First-principles data

ruthenium vanadium nitride (RuV26N27) (P-6m2) was studied in r2SCAN, where its net spin moment equals 0.00 μB per atom.